| compound | symmetry | theory | DOS within ~0.4 eV of EF [states/eV per atom] |
|---|---|---|---|
| Ge11C | Cm | GFN1-xTB (tight binding) | 0.112 |
| Y2Bi2NCl | P3m1 | PBE+D3(BJ) | 0.560 |